DFT results

SrV2CrO7 [Pmmn]
functional: PBE+U
magnetic moment per atom: 0.36 μB per atom

laitakarite (Bi4Se3), biaxially strained by +1.6% in the (0001) plane
functional: PBE+D3
calculated energy band gap: 0.00 eV

Fe3CoPtNi [P4mm], biaxially strained by +0.5% in the (001) plane
functional: revPBE
magnetic moment per atom: 1.84 μB per atom

SnO, sheet, +1.5% uniaxial strain along a shortest lattice vector
functional: GGA-PBEsol
calculated direct band gap: 3.230 eV

La2Ti2O7 [Cmc21], -1% biaxial strain in the (010) plane
functional: GGA-PBEsol
lowest ω_opt(Γ) (< 0 if imaginary): 44.57 cm^-1

Hf8C3N3 [C2/m]
functional: PET-OMAD-S (machine-learned potential)
polycrystalline shear modulus in the Voigt-Reuss-Hill approximation: 121.5 GPa
E_VRH: 304.2 GPa
Poisson's ratio (Hill): 0.252
polycrystalline P-wave velocity: 5.256 km s⁻¹
vt (polycrystal): 3.026 km s⁻¹
elastic-constant Debye temperature TD: 420.5 K

HfSi3C2Ge2 [P3m1], at 12 GPa
functional: GGA-PBE
a: 3.103 Å
unit-cell parameter c: 13.48 Å
calculated density: 6.383 g/cm3
mean NN distance: 2.076 Å

hcp Tl, biaxially strained by -1% in the (0001) plane
functional: PW91
remark: doubtful
E_strained − E_unstrained: 1.264 meV per atom

ZnIn2Se4 [I-4], under biaxial strain of +2% in the (001) plane, other dimensions fixed
functional: GGA-PBEsol
remark: doubtful: the pseudopotential, basis or grid may have caused an error
E_strained − E_unstrained: 6.459 meV per atom

BaSnHfZrO6 [R3m]
functional: HSE06@PBE
calculated direct band gap: 4.687 eV

NbWO4 [Cmmm]
functional: WC
N(E) within ~0.2 eV of EF: 0.473 states/eV per atom

As, nanosheet
functional: GGA-PBEsol
conduction band minimum below the vacuum level: 3.84 eV